Calculated properties

| compound | system | functional | remark | result |
|---|---|---|---|---|
| amorphous In-Ga-Zn oxide (In:Ga:Zn = 2:1:3) | In atom (neighbours O at 2.10, 2.12, 2.17, 2.23, 2.26 and 2.35 Å; nearest metal In at 3.21 Å; 3.12 Å from the defect) at interstitial H (charge 0; as H on metal; nearest metals Zn at 1.8 Å, Zn at 1.9 Å, Zn at 2.6 Å, Ga at 2.6 Å and Zn at 3.0 Å) | HSE06 on r2SCAN geometries | a learned potential made the glass; the structure isn't a minimum in HSE06; this form is never the stable one in HSE06 | spin-up minus spin-down s-electron count in the atomic PAW sphere -0.001 electrons; p component of the local spin magnetization in the PAW sphere -0.001 electrons; spin-up minus spin-down d occupation in the atom's PAW sphere 0.000 electrons |
| pre-reaction complex of the gas-phase addition MoOCl4 + NH3 → Mo(NH2)(OH)Cl4 | calculated as a singlet | ωB97X-D3(BJ) | - | S − S(separated reactants) at 298 K and 1 bar -136.6 J/(mol K); Hirshfeld partial charge summed over the first reactant's atoms -0.25 e |